{"formula": "ordered AlP0.5As0.5", "sg": "I-42d", "xc": "HLE16", "average high-frequency dielectric constant": 7.173, "long-wavelength refractive index n∞ averaged over polarisation directions": 2.678, "birefringence (ne − no)": 0.000}
{"formula": "Ba3NbO9SrTa", "sg": "P3m1", "xc": "DFT-PBEsol", "average high-frequency dielectric constant": 4.517, "long-wavelength refractive index n∞ averaged over polarisation directions": 2.125, "birefringence (ne − no)": -0.093}
{"formula": "LaO7Si2Y", "sg": "C2", "xc": "DFT-PBEsol", "average high-frequency dielectric constant": 3.371, "long-wavelength refractive index n∞ averaged over polarisation directions": 1.836}
{"formula": "Sn5GeSi6N16", "sg": "P1", "xc": "DFT (r2SCAN)", "average high-frequency dielectric constant": 4.789, "long-wavelength refractive index n∞ averaged over polarisation directions": 2.188}
{"formula": "Ba3O2S3Si", "sg": "Cmm2", "xc": "PBEsol+D4", "average high-frequency dielectric constant": 4.564, "long-wavelength refractive index n∞ averaged over polarisation directions": 2.136}
{"formula": "ordered Li2Te0.25S0.75", "sg": "Pm-3m", "xc": "DFT-PBEsol", "average high-frequency dielectric constant": 4.299, "long-wavelength refractive index n∞ averaged over polarisation directions": 2.073, "birefringence (ne − no)": 0.000}
{"formula": "KNaSrCaBr6", "sg": "R3", "xc": "DFT-PBEsol", "average high-frequency dielectric constant": 2.936, "long-wavelength refractive index n∞ averaged over polarisation directions": 1.714, "birefringence (ne − no)": -0.001}
{"formula": "Al3As3Ga3PSb2", "sg": "Cm", "xc": "DFT-PBEsol", "remark": "doubtful", "average high-frequency dielectric constant": 12.39, "long-wavelength refractive index n∞ averaged over polarisation directions": 3.519}